DFT results

| crystal | space group | system | method | remark | result |
|---|---|---|---|---|---|
| tetragonal molybdenum disilicide (MoSi2) | I4/mmm, #139 | free-standing [100] nanowire (d = 0.56 nm), 6 atoms/cell, cell formula Mo2Si4, 300 K, I ∥ wire axis | PBEsol on rescaled r²SCAN geometries | not checked against measurements; partly reconstructed from the ideal cut; very sensitive to the Fermi level | ballistic conductance Gb with EF shifted by -0.2 eV 3.37 G₀; ballistic conductance Gb with EF shifted by -0.1 eV 2.06 G₀; ballistic conductance Gb with EF shifted by +0.1 eV 1.99 G₀; ballistic conductance Gb with EF shifted by +0.2 eV 3.97 G₀ |
| adsorbate-free Ru (0001) facet | - | C atom (bonded to F and 2 C, and to Ru of the surface; C-F 1.41 Å, C-C 1.44 to 1.47 Å, C-surface Ru 2.14 Å) of intact adsorbed hexafluorobutadiene, adsorbed at an areal density of 0.99/nm² | RPBE ΔSCF on r²SCAN+rVV10 geometries | its lab check passed, but had no case like this | C 1s XPS peak position on a Fermi-referenced binding-energy scale calibrated with one measured line 286.08 eV |
| tetragonal dihafnium silicide (Hf2Si) | I4/mcm, #140 | - | DFT-r2SCAN | not checked against measurements | total Fermi surface area, summed over both spins 15.0 Å⁻²; ⟨vF⟩ 5.38 ×10⁵ m/s; density of states at the Fermi level 0.393 states/(eV atom) |
| clean (100) surface of TiN | - | reaction MoOF4 → MoOF3* + F* at a full inhibitor layer of butanethiol (bound by BuSH → C4H9S* + ½ H2; 5.6 per nm²), cell footprint 1.78 nm² | rev-vdW-DF2//r²SCAN+rVV10 | not checked against measurements; other bonds change too; the inhibitors move aside, over an unknown barrier; the reference layer relaxed to a lower form; the top may be a constrained point on the way into the layer | energy of the transition state with respect to the separated reactants 0.91 eV; increase in TS energy caused by the inhibitor, relative to the uninhibited surface, each at its best site 4.16 eV |
| bare W(110) | - | H2O adsorbed on a full inhibitor layer of aniline (bound by aniline → C6H6N* + ½ H2; 2.0 per nm²), 1.48 nm² cell | r²SCAN+rVV10 | this method missed its lab check on layers' densities and losses; includes a rearrangement of the surface | adsorption energy for molecular (undissociated) adsorption, negative if favourable -0.79 eV |
| V,N-codoped monoclinic Hf0.5Zr0.5O2 (P21/c) with V on 6.25% of cation sites and N on 3.12% of anion sites | - | unstressed, disorder represented by a single Hf15Zr15V2O62N2 quasirandom cell | HSE06 on r²SCAN+rVV10 geometries | not checked against measurements | calculated VBM–CBM gap (counting any defect levels) 3.91 eV |
| wurtzite Zn0.67Mg0.33O with Hf on 2.08% of the cation sites and compensating vacancies on 2.08% of the cation sites | - | stress-free, one quasi-random Zn30Mg16HfO48 cell | DFT-r2SCAN | not checked against measurements | √(C33^D/ρ) 6.14 km s⁻¹ |
| aqueous conversion of [Zn(NH3)(OH)(H2O)3]⁺ (trigonal bipyramidal, singlet) to [Zn(NH3)(OH)(H2O)2]⁺ (tetrahedral, singlet) | - | equation balanced using liquid H2O | r²SCAN-D4/SMD//B3LYP-D4 with no outer waters | not checked against measurements | standard Gibbs energy change (ΔG°, 25 °C) 1.5 kJ/mol |